Calculated properties

InP in #187 / GFN1-xTB (tight binding) / energy relative to the zinc blende structure 170.6 meV/atom
WMo₂S₂Se₄ in #8 / PET-OMat-S+D3(BJ) (machine-learned potential) / formation energy -0.76 eV per atom
Ba2ScO3 in Immm, +1.5% uniaxial strain along [001] / DFT-PBEsol / volume 18.0 Å³ per atom
LuSb₂O₄Cl in #123, under biaxial strain of +0.8% in the (100) plane / DFT (r2SCAN) (remark: without LO-TO splitting) / highest zone-center phonon frequency 572 cm⁻¹
Sn₂F₃Br in #63 / rVV10 / formation energy -2.08 eV per atom
Ta₂Nb₂W₄BC₃ in #8 / r2SCAN+D3(BJ)-ATM / volume 13.2 Å³ per atom
SnVS4 in P2/m / AM05+SOC / net magnetic moment 0.12 μB per atom
Ca₃PbTe₂Br₄ in #6 / r2SCAN+rVV10 / hole mass (harmonic mean over directions) 0.779 m_e / highest zone-centre vibration of the computed cell 219.1 cm⁻¹ / energy of mixing from Pb2TeBr2 and Ca2TeBr2 in the R-3m structure 0.147 meV/atom
CdSe in #136, applied [110]–[001] shear of +1.2% / WC / calculated band gap 0.76 eV [measured: unstrained CdSe (P63mc): band gap 1.74 eV (300 K)]
PtZn₃ in #25 / HSE12s / lowest optical phonon at the zone centre (negative if imaginary) 85.03 cm⁻¹
Cs₂LaAgBr₆ in #225 / MACE-MPA-0 (machine-learned potential) / longitudinal speed of sound in a polycrystal 2.585 km/s / transverse speed of sound in a polycrystal 1.253 km/s / elastic Debye temperature 123.1 K
Ni₄Al₃In₅ in #215 / hybrid DFT (HSE06) / calculated band gap 0.00 eV